Calculations on Re on Os's site in Os [P63/mmc] with RPBE on r2SCAN geometries (remark: not checked against measurements) yield a heat of solution of Re from bulk rhenium of -0.33 eV.
Calculations on an additional vanadium atom in the amorphous Ru72B28 matrix (largest-void insertion with ionic relaxation, mean of the per-site values) with PBEsol on r2SCAN geometries (remark: not checked against measurements; a learned potential made the glass) yield an insertion energy relative to bulk V of -0.53 eV and a transition-state solution energy for the easiest hop, relative to bulk vanadium of 1.25 eV.
With PBEsol on r2SCAN geometries, we obtain for an additional calcium atom in the amorphous Al3O3N matrix (charge state q = 0, lowest-energy site per supercell, averaged over supercells) (remark: not checked against measurements; a learned potential made the glass) an insertion energy relative to bulk Ca of -0.20 eV and a dissolution energy with respect to a free Ca atom of -2.30 eV.
Calculations on the point defect Ti_Sc in cubic ScAl [Pm-3m] with DFT-r2SCAN (remark: not checked against measurements) yield a heat of solution of titanium (references: bulk Ti and bulk Sc) of 0.59 eV.